[DFT-r2SCAN] SrMg2Cu9 [P6_3/mmc]: imaginary part of the interband dielectric function at 0.5 eV = 135, imaginary part of the interband dielectric function at 0.75 eV = 88, imaginary part of the interband dielectric function at 1 eV = 44, imaginary part of the interband dielectric function at 1.25 eV = 23, imaginary part of the interband dielectric function at 1.5 eV = 14, imaginary part of the interband dielectric function at 2 eV = 9.5
[DFT-r2SCAN] Y4Ag2InAl [R-3m]: 400–700 nm absorption cross section per volume of a sphere in water in the small-particle limit = 19 μm²/μm³, 700–1350 nm absorption cross section per volume of a sphere in water in the small-particle limit = 6.2 μm²/μm³
[DFT-r2SCAN] Sr4Pd4O11 [P1]: distance to the convex hull = 94 meV per atom, atomisation energy per atom = 4.48 eV/atom, calculated density = 6.38 g/cm³
[r2SCAN+rVV10] Fr5NpO6 [C2/m]: calculated band gap = 1.50 eV
[DFT-r2SCAN] RaSrLaBiO6 [P-1]: shortest Bi–O bond length = 2.10 angstrom, shortest La–O bond length = 2.35 angstrom, shortest Sr–O bond length = 2.58 angstrom, shortest Ra–O bond length = 2.77 angstrom
[r2SCAN shifted to the HSE06 gap] MgHgPtO4 [Imma]: refractive index extrapolated to infinite wavelength = 2.32, electronic part of the relative permittivity (εel) = 5.38, n(589 nm) = 2.44, long-wavelength Δn = 0.259, birefringence at a wavelength of 589 nm = 0.296, direct-transition absorption onset at α = 1 × 10⁴ cm⁻¹ = 3.12 eV
[DFT-r2SCAN] Fe7SnN2 [P4/mmm]: electron occupation of the 2p subshell per nitrogen atom = 4.4, occupied N 2p band center relative to the Fermi level = -6.68 eV
[DFT-HSE06] Dy2OS2 [P2_1/c] (remark: 4f levels left out): calculated smallest direct band-gap energy Eg,dir = 3.64 eV